Simulation summary

When Na2AgMgBr5 (sodium silver magnesium bromide) (Cmc2_1, no. 36) is calculated with r²SCAN+rVV10 shifted to the HSE06 gap, the RI (long-wavelength limit) is 1.82, the high-frequency dielectric constant ε_∞ is 3.32, the n(589 nm) is 1.86, the birefringence in the long-wavelength limit is 0.027, the birefringence (λ = 589 nm) is 0.030 and the Abbe number V_d is 31.